DFT results

Task: estimate the LDA result for trigonal Au3Ag3In2Sn in P3m1, #156.
Answer: formation energy per atom 0.0 eV/atom